First-principles data

monoclinic K₂Tl₃InBr₆ (C2) was studied in HSE06, where its computed energy gap equals 3.35 eV.
trigonal Hf₃S₃Se₂Te (P3m1) was studied in optB88-vdW (remark: doubtful: it includes the strain energy of another functional's geometry), where its ΔHf equals -1.54 eV per atom.